Calculated properties

Q: What does r2SCAN give for AgAlS2 (silver aluminum disulfide) (space group Pna21, no. 33) (at 2 GPa) (remark: without LO-TO splitting)?
A: The highest phonon wavenumber at q = 0 (without LO–TO splitting) is 475 1/cm.